At the HSE12s level, a neutral vacant S site (site 4 of 10) in Mo₂NbS₁₀Ti₂ [Cm] (30-atom cell) shows a N(E) within ~0.4 eV of E_F of 0.233 states/eV per atom.
According to DFT-HSE06, neutral antisite Ti on the Mo sublattice in MoN₂Ti₂Zr [P2/m] (24-atom cell) has a N(E) within ~0.4 eV of E_F of 0.345 states/eV per atom.
According to MS-B86bl, GeRu₆Si₅ [Pmmm] has a N(E) within ~0.4 eV of E_F of 0.152 states/eV per atom.
According to DFT-r2SCAN, a neutral vacant Ag site (site 2 of 3) in Ag₆Cu [I4/mmm] (35-atom cell) has a N(E) within ~0.4 eV of E_F of 0.259 states/eV per atom.
At the TM level, a neutral Mo vacancy in Ba2MoO4 [I4/mmm] (35-atom cell) shows a N(E) within ~0.4 eV of E_F of 0.321 states/eV per atom.
At the DFT-r2SCAN level, CuHfInNi [P-3m1] shows a N(E) within ~0.4 eV of E_F of 0.479 states/eV per atom.
At the DFT-r2SCAN level, Ta substituting for Mo in ZrMo2B4 [C2/m] (1 in 10) shows a N(E) within ~0.4 eV of E_F of 0.328 states/eV per atom.
According to DFT-PBEsol, neutral antisite Rh on the Sb sublattice (5-fold site) in La₂Rh₄Sb₃Y [P-4m2] (30-atom cell) has a N(E) within ~0.4 eV of E_F of 0.686 states/eV per atom.
According to r²SCAN+SOC, TaPd9Sb2 [P4/mmm] has a N(E) within ~0.4 eV of E_F of 0.485 states/eV per atom.
According to DFT-HSE06, a neutral vacant Ca site in Ca₂LiO₆Ru [P2₁/c] (40-atom cell) has a N(E) within ~0.4 eV of E_F of 0.090 states/eV per atom, a spin polarisation of the electronic states near the Fermi level of 32.05 %, a total magnetic moment per cell of 2 μB and a highest spin magnetic moment among all atomic sites of 0.562 μB.
According to DFT-PBEsol, a neutral Rh-on-Ag antisite in Rh2AgGa2 [P4/mbm] (30-atom cell) has a N(E) within ~0.4 eV of E_F of 0.446 states/eV per atom.
At the v2-sregTM level, TeZr [P-6m2] shows a N(E) within ~0.4 eV of E_F of 0.268 states/eV per atom.
According to DFT-r2SCAN, Ag incorporated on the Ti sublattice (6-fold site) in NiTi₂ [Fd-3m] (1 in 16) has a N(E) within ~0.4 eV of E_F of 1.236 states/eV per atom.
According to DFT-PBEsol, Ba₂O₆RuTa [Fm-3m] has a N(E) within ~0.4 eV of E_F of 0.377 states/eV per atom, a spin polarisation of the electronic states near the Fermi level of -37.88 % and a highest spin magnetic moment among all atomic sites of 0.614 μB.
According to DFT-HSE06, N incorporated on the O sublattice (next to 2 W) in IrO₅W [Amm2] (10% N) has a N(E) within ~0.4 eV of E_F of 0.141 states/eV per atom.
According to r²SCAN+SOC, a neutral vacant H site in fcc H₂Pu (24-atom cell) (remark: not the ground state) has a N(E) within ~0.4 eV of E_F of 0.985 states/eV per atom, a total magnetic moment per cell of 43.18 μB, a highest spin magnetic moment among all atomic sites of 5.129 μB and a maximum magnitude of the site-projected orbital moment of 1.642 μB.
According to r²SCAN+rVV10, Re substituting for Ni in L10 NiFe [P4/mmm] (12.5% Re) (remark: doubtful) has a N(E) within ~0.4 eV of E_F of 0.671 states/eV per atom, a spin polarisation of the electronic states near the Fermi level of -34.69 %, a total magnetic moment per cell of 24.25 μB and a highest spin magnetic moment among all atomic sites of 2.765 μB.
At the rVV10 level, a neutral vacant Zr site in S₄TaZr [P2/m] (24-atom cell) shows a N(E) within ~0.4 eV of E_F of 0.138 states/eV per atom.
According to DFT-PBEsol, Ti incorporated on the Sn sublattice in NiAs-type CuSn [P6₃/mmc] (1 in 16) has a N(E) within ~0.4 eV of E_F of 0.422 states/eV per atom, a spin polarisation of the electronic states near the Fermi level of 5.22 %, a total magnetic moment per cell of 0.803 μB and a highest spin magnetic moment among all atomic sites of 0.500 μB.
According to DFT (LDA), Zn incorporated on the Mn sublattice in InMnV₆ [Pm-3] (1 in 4) has a N(E) within ~0.4 eV of E_F of 1.106 states/eV per atom.
According to DFT-r2SCAN, Zr substituting for Nb in cubic perovskite BaNbO3 [Pm-3m] (25% Zr) has a N(E) within ~0.4 eV of E_F of 0.255 states/eV per atom.
According to DFT-r2SCAN, Ta incorporated on the In sublattice in fluorite-type In₂Pt (1 in 16) has a N(E) within ~0.4 eV of E_F of 0.460 states/eV per atom.
According to HSE06+D3(BJ), S incorporated on the Te sublattice in PtTe [R-3m] (1 in 14) has a N(E) within ~0.4 eV of E_F of 0.361 states/eV per atom.
According to rVV10, Hf₂Se₁₀TiV₂ [P-3m1] has a N(E) within ~0.4 eV of E_F of 0.491 states/eV per atom, a spin polarisation of the electronic states near the Fermi level of 55.94 % and a highest spin magnetic moment among all atomic sites of 1.291 μB.
According to BEEF-vdW, neutral H at an interstitial site in AsMnRu₂ [P4/mmm] (32-atom cell) has a N(E) within ~0.4 eV of E_F of 0.611 states/eV per atom, a spin polarisation of the electronic states near the Fermi level of 52.00 %, a total magnetic moment per cell of 30.63 μB and a highest spin magnetic moment among all atomic sites of 3.325 μB.
At the vdW-DF-cx level, a neutral vacant Al site (6-fold site) in Ag₂Al₇La₂Sr [C2/m] (36-atom cell) shows a N(E) within ~0.4 eV of E_F of 0.494 states/eV per atom.
At the rVV10 level, AsScSeY [R3m] shows a N(E) within ~0.4 eV of E_F of 0.476 states/eV per atom.
At the DFT-r2SCAN level, CoIrLa [Imma] shows a N(E) within ~0.4 eV of E_F of 1.089 states/eV per atom.
At the DFT-HSE06 level, Nb incorporated on the Hf sublattice in Ba₂HfLaO₆ [C2/m] (1 in 4) shows a N(E) within ~0.4 eV of E_F of 0.687 states/eV per atom.
At the SOGGA level, Sc substituting for Ca in CaCuO2 [P4/mmm] (1 in 8) shows a N(E) within ~0.4 eV of E_F of 0.166 states/eV per atom.
According to DFT-HSE06, Cu incorporated on the Rh sublattice in PdRh₂ [I4/mmm] (1 in 18) has a N(E) within ~0.4 eV of E_F of 1.042 states/eV per atom.
According to DFT-HSE06, Hf incorporated on the Y sublattice in AgMg₂Y [Cmcm] (1 in 8) has a N(E) within ~0.4 eV of E_F of 0.514 states/eV per atom.